alane (AlH₃) (space group R3̄c), uniaxial [0001] strain of +1% by LDA => mean electron mass 0.31 electron masses